First-principles data

Zr2Ag4Zn3(0 0 1) slab in Fmmm, 6.7 Å film; PBEsol; electronic DOS in a window of about ±0.2 eV centered on the Fermi energy 0.785 states/eV per atom